{"compound": "PbRbF3", "space_group": "R3c, no. 161", "method": "DFT (r2SCAN)", "magnetic moment [μB per atom]": 0.00}
{"compound": "Na2ZrO6", "space_group": "P-62m, no. 189", "method": "DFT (r2SCAN)", "magnetic moment [μB per atom]": 0.00}
{"compound": "MgBeSi", "space_group": "P-6m2", "method": "DFT-PBEsol", "magnetic moment [μB per atom]": 0.00}
{"compound": "TaGe2", "space_group": "Pnma, no. 62", "method": "r²SCAN+rVV10", "magnetic moment [μB per atom]": 0.00}
{"compound": "V2UO8", "space_group": "Pnma, no. 62", "method": "r²SCAN+rVV10", "magnetic moment [μB per atom]": 0.00}
{"compound": "Y5In3", "space_group": "I4/mcm", "method": "DFT (r2SCAN)", "magnetic moment [μB per atom]": 0.14}
{"compound": "MgVFe4Si2", "space_group": "P4/mmm", "method": "DFT-PBEsol", "magnetic moment [μB per atom]": 0.00}
{"compound": "Ca2Ge", "space_group": "Pnma", "method": "DFT (r2SCAN)", "magnetic moment [μB per atom]": 0.00}
{"compound": "ScLi3F6", "space_group": "P321, no. 150", "method": "DFT (r2SCAN)", "magnetic moment [μB per atom]": 0.00}
{"compound": "CuKCl2", "space_group": "I-42m, no. 121", "method": "DFT (r2SCAN)", "magnetic moment [μB per atom]": 0.00}
{"compound": "1T-HfTe2", "method": "r²SCAN+rVV10", "magnetic moment [μB per atom]": 0.00}
{"compound": "MoS3", "space_group": "P-1", "method": "HSE06+D3", "magnetic moment [μB per atom]": 0.00}